## Ni₄BP [No. 15]
r²SCAN results
avg. Bader charge (Ni): 0.15 e
avg. Bader charge (B): -0.21 e
avg. Bader charge (P): -0.38 e

## ordered Mg₀.₅Hg₀.₅S [No. 160]
r²SCAN results
avg. Bader charge (Mg): 1.68 e
avg. Bader charge (Hg): 0.58 e
avg. Bader charge (S): -1.13 e

## La₈YIn₂ [No. 71]
r²SCAN results
avg. Bader charge (La): 0.44 e
avg. Bader charge (Y): 0.02 e
avg. Bader charge (In): -1.78 e

## BaSrZnWO6 [F-43m]
r²SCAN results
avg. Bader charge (Ba): 1.60 e
avg. Bader charge (Sr): 1.66 e
avg. Bader charge (Zn): 1.41 e
avg. Bader charge (W): 3.10 e
avg. Bader charge (O): -1.29 e

## Ba2CaZn3Ge4 [P-4m2]
r²SCAN results
avg. Bader charge (Ba): 1.24 e
avg. Bader charge (Ca): 1.30 e
avg. Bader charge (Zn): 0.01 e
avg. Bader charge (Ge): -0.95 e

## Sr₂NiAgN [No. 123]
r²SCAN results
avg. Bader charge (Sr): 1.33 e
avg. Bader charge (Ni): -0.05 e
avg. Bader charge (Ag): -1.11 e
avg. Bader charge (N): -1.50 e

## YSc2S3 [Immm]
r²SCAN results
avg. Bader charge (Y): 1.73 e
avg. Bader charge (Sc): 1.62 e
avg. Bader charge (S): -1.66 e

## Ba₆BiAs₂Br₃ [No. 12]
r2SCAN+rVV10 results
avg. Bader charge (Ba): 1.35 e
avg. Bader charge (Bi): -1.77 e
avg. Bader charge (As): -1.88 e
avg. Bader charge (Br): -0.86 e

## ScV₆Ge₆ [No. 191]
r²SCAN results
avg. Bader charge (Sc): 1.53 e
avg. Bader charge (V): 0.69 e
avg. Bader charge (Ge): -0.94 e

## Mn₃Cr₂Sn(PO₄)₆ [No. 1]
r2SCAN+U results
avg. Bader charge (Mn): 1.86 e
avg. Bader charge (Cr): 2.00 e
avg. Bader charge (Sn): 2.72 e
avg. Bader charge (P): 3.89 e
avg. Bader charge (O): -1.49 e

## MgRuIn₄ [No. 140]
r²SCAN results
avg. Bader charge (Mg): 1.56 e
avg. Bader charge (Ru): -1.30 e
avg. Bader charge (In): -0.06 e

## MnGe₂Cl₆ [No. 12]
r2SCAN+U+rVV10 results
avg. Bader charge (Mn): 1.45 e
avg. Bader charge (Ge): 1.18 e
avg. Bader charge (Cl): -0.63 e

## Ca4NiZn3 [Pmm2]
r²SCAN results
avg. Bader charge (Ca): 1.29 e
avg. Bader charge (Ni): -1.47 e
avg. Bader charge (Zn): -1.24 e

## MnP₂O₇ [No. 14]
r2SCAN+U results
avg. Bader charge (Mn): 2.16 e
avg. Bader charge (P): 3.89 e
avg. Bader charge (O): -1.42 e

## CsPb2InCl8 [P-1]
r2SCAN+rVV10 results
avg. Bader charge (Cs): 0.88 e
avg. Bader charge (Pb): 1.35 e
avg. Bader charge (In): 1.73 e
avg. Bader charge (Cl): -0.66 e

## BaAg₂RuBr₈ [No. 2]
r2SCAN+rVV10 results
avg. Bader charge (Ag): 0.51 e
avg. Bader charge (Ba): 1.57 e
avg. Bader charge (Ru): 1.06 e
avg. Bader charge (Br): -0.46 e

## Hf2Ru5B2Sb [P4/mbm]
r²SCAN results
avg. Bader charge (Hf): 1.76 e
avg. Bader charge (Ru): -0.63 e
avg. Bader charge (B): -0.34 e
avg. Bader charge (Sb): 0.30 e

## Mg₅Pd₄Ag [No. 123]
r²SCAN results
avg. Bader charge (Mg): 1.58 e
avg. Bader charge (Pd): -1.65 e
avg. Bader charge (Ag): -1.29 e

## Ag₂Au₉Zn [No. 123]
r²SCAN results
avg. Bader charge (Ag): 0.29 e
avg. Bader charge (Au): -0.14 e
avg. Bader charge (Zn): 0.72 e

## Mg₂Ag₃Ga₂ [No. 71]
r²SCAN results
avg. Bader charge (Mg): 1.56 e
avg. Bader charge (Ag): -0.69 e
avg. Bader charge (Ga): -0.52 e

## Sc₃SeBr₇ [No. 156]
r2SCAN+rVV10 results
avg. Bader charge (Sc): 1.88 e
avg. Bader charge (Se): -1.06 e
avg. Bader charge (Br): -0.66 e

## Ca₄ScMg₅ [No. 123]
r²SCAN results
avg. Bader charge (Ca): 1.19 e
avg. Bader charge (Sc): 0.77 e
avg. Bader charge (Mg): -1.11 e

## Y₆Ir₂In [No. 71]
r²SCAN results
avg. Bader charge (Y): 1.24 e
avg. Bader charge (Ir): -2.60 e
avg. Bader charge (In): -2.23 e

## potassium metaborate (KBO₂) [No. 167]
r²SCAN results
avg. Bader charge (K): 0.87 e
avg. Bader charge (B): 2.40 e
avg. Bader charge (O): -1.63 e